Calculated properties

* orthorhombic YPdScSe<sub>3</sub> [Cmcm]: DFT-HSE06 calculated lowest direct bandgap 0.84 eV, calculated E<sub>gap</sub> with SO coupling 0.82 eV
* orthorhombic SrAlH<sub>5</sub> [Pbcm]: DFT-HSE06 calculated lowest direct bandgap 4.37 eV, calculated E<sub>gap</sub> with SO coupling 3.85 eV